Computed values

DFT-r2SCAN predicts that Ta4O5 in #141 has a mean atomic volume of 12.2 Å³ per atom.